| crystal | space group | theory | average volume per atom [Å^3/atom] |
|---|---|---|---|
| Hf3Fe4In | C2/m | PET-OMat-S (machine-learned potential) | 15 |
| CaMgHg2Zn3S7 | Cm | r2SCAN | 23 |
| GaB4As3PSb | P1 | PBEsol | 15 |
| CeO4Sr2 | Pbam | HSE06 | 16 |